Calculations on intermetallic Ti₂InZn (space group P4/mmm, tetragonal) with PBEsol yield an electronic density of states near the Fermi level (within about 0.2 eV) of 1.062 states/eV per atom, an avg. Fermi velocity v_F of 2.390 10⁵ m/s, an isotropic shear modulus μ (Hill approximation) of 55.10 GPa, a polycrystalline Young's modulus (Hill) of 142.6 GPa, an elastic stiffness coefficient c11 of 162.1 GPa and an elastic stiffness coefficient c12 of 94.18 GPa.

Calculations on intermetallic Pd₂InGa (space group P4/mmm, tetragonal) with TPSS yield an electronic density of states near the Fermi level (within about 0.2 eV) of 0.384 states/eV per atom and an avg. Fermi velocity v_F of 7.630 10⁵ m/s.

Calculations on intermetallic Hf₄Co (space group I4/m, tetragonal) (at 6 GPa) with OFR2 yield an electronic density of states near the Fermi level (within about 0.2 eV) of 1.006 states/eV per atom.

Calculations on La2CoNiS6 (space group R-3) with PBEsol yield an electronic density of states near the Fermi level (within about 0.2 eV) of 0.581 states/eV per atom, an isotropic shear modulus μ (Hill approximation) of 20.78 GPa, a polycrystalline Young's modulus (Hill) of 58.55 GPa, an elastic stiffness coefficient c11 of 141.7 GPa, an elastic stiffness coefficient c12 of 110.2 GPa and an elastic stiffness coefficient c13 of 81.98 GPa.

With r2SCAN, we obtain for intermetallic Mg₃VRh₄ (space group P4/mmm, tetragonal) an electronic density of states near the Fermi level (within about 0.2 eV) of 0.299 states/eV per atom.

Calculations on intermetallic TiAgCu₄ (space group F4̄3m, cubic) (+3% shear strain between [001] and [110]) with PBEsol yield an electronic density of states near the Fermi level (within about 0.2 eV) of 0.688 states/eV per atom, an E_strained − E_unstrained of 2.951 meV per atom and a shear component of the stress tensor of 2.405 GPa.

Calculations on ZrZnSb₂ (zirconium zinc antimonide) (space group Amm2, orthorhombic) (on the lattice of ZrAlSb2) with MS-PBEl yield an electronic density of states near the Fermi level (within about 0.2 eV) of 0.606 states/eV per atom.

Calculations on Zn₄GaGe (zinc gallium germanide) (space group Pmmm, orthorhombic) with LDA yield an electronic density of states near the Fermi level (within about 0.2 eV) of 0.307 states/eV per atom.

Calculations on TiMoP₂ (titanium molybdenum phosphide) (space group P3̄m1, trigonal) with r2SCAN yield an electronic density of states near the Fermi level (within about 0.2 eV) of 0.459 states/eV per atom, an avg. Fermi velocity v_F of 3.197 10⁵ m/s, a direction-averaged ω_p of 3.383 eV, a basal-plane Drude plasma energy ħω_p of 3.557 eV, an unscreened plasma frequency along c of 3.005 eV and an orientationally averaged ρλ figure of merit of 17.00 10⁻¹⁶ Ω m².

With AM05, we obtain for MgPt2Si2 (space group C2/m) an electronic density of states near the Fermi level (within about 0.2 eV) of 0.274 states/eV per atom.

Calculations on intermetallic CaRuAl₂ (space group P4/mmm, tetragonal) (on the lattice of CaRuGa2) with SOGGA11 yield an electronic density of states near the Fermi level (within about 0.2 eV) of 0.382 states/eV per atom and an avg. Fermi velocity v_F of 4.430 10⁵ m/s.

Calculations on rutile IrO₂ (+2.25% shear strain between [100] and [001]) with r2SCAN yield an electronic density of states near the Fermi level (within about 0.2 eV) of 0.480 states/eV per atom, an E_strained − E_unstrained of 1.951 meV per atom and a shear component of the stress tensor of 2.619 GPa.

Calculations on MgLa3O (space group Pm-3m) with HSE12s (remark: doubtful) yield an electronic density of states near the Fermi level (within about 0.2 eV) of 0.644 states/eV per atom.

Calculations on intermetallic Ir₅LiAl₄ (space group P4/mmm, tetragonal) (on the lattice of Ir5ZnAl4) with LDA yield an electronic density of states near the Fermi level (within about 0.2 eV) of 0.291 states/eV per atom.

Calculations on CdZn₂WAs₄ (cadmium zinc tungsten arsenide) (space group I4̄2m, tetragonal) with r2SCAN+SOC yield an electronic density of states near the Fermi level (within about 0.2 eV) of 0.136 states/eV per atom.

With HSE06, we obtain for intermetallic MgTaPt₂ (space group P4/mmm, tetragonal) an electronic density of states near the Fermi level (within about 0.2 eV) of 0.252 states/eV per atom and an avg. Fermi velocity v_F of 9.357 10⁵ m/s.

With PBEsol, we obtain for intermetallic BaMgPd₂Zn (space group I4̄m2, tetragonal) an electronic density of states near the Fermi level (within about 0.2 eV) of 0.376 states/eV per atom, a direction-averaged ω_p of 4.082 eV, a basal-plane Drude plasma energy ħω_p of 4.494 eV, an unscreened plasma frequency along c of 3.096 eV, an orientationally averaged ρλ figure of merit of 19.58 10⁻¹⁶ Ω m² and an in-plane ρ_0 × λ (⊥ c) of 16.63 10⁻¹⁶ Ω m².

Calculations on intermetallic Ti₂Ag₃ (space group C2/m, monoclinic) with PBEsol yield an electronic density of states near the Fermi level (within about 0.2 eV) of 0.966 states/eV per atom, a spin polarisation in the vicinity of the Fermi level of 22.07 %, an isotropic shear modulus μ (Hill approximation) of 41.21 GPa, a polycrystalline Young's modulus (Hill) of 111.3 GPa, a largest atomic spin magnetic moment of 0.859 Bohr magnetons and a Poisson's ratio from the Hill-averaged bulk and shear moduli of 0.350.

With r2SCAN+rVV10, we obtain for PbSi3C3Sn (space group Pm) an electronic density of states near the Fermi level (within about 0.2 eV) of 0.284 states/eV per atom.

Calculations on intermetallic ScIn₂ (space group P6/mmm, hexagonal) with OFR2 yield an electronic density of states near the Fermi level (within about 0.2 eV) of 0.466 states/eV per atom and an avg. Fermi velocity v_F of 4.994 10⁵ m/s.

Calculations on CoGe₂ (cobalt germanide) (space group Fm3̄m, cubic) with PBEsol yield an electronic density of states near the Fermi level (within about 0.2 eV) of 0.453 states/eV per atom, an avg. Fermi velocity v_F of 6.008 10⁵ m/s, a direction-averaged ω_p of 5.717 eV, an orientationally averaged ρλ figure of merit of 9.927 10⁻¹⁶ Ω m² and a relative total energy (I4/mcm phase taken as zero) of 6.33 meV per atom.

Calculations on Ti5Al2 (space group C2/m) (at 12 GPa) with HSE06 yield an electronic density of states near the Fermi level (within about 0.2 eV) of 0.551 states/eV per atom.

With LDA, we obtain for La4Ga2O (space group I4/mmm) an electronic density of states near the Fermi level (within about 0.2 eV) of 0.828 states/eV per atom.

With HSE06, we obtain for intermetallic TaNb₃ (space group P4/nmm, tetragonal) (on the lattice of TaW3) an electronic density of states near the Fermi level (within about 0.2 eV) of 1.115 states/eV per atom.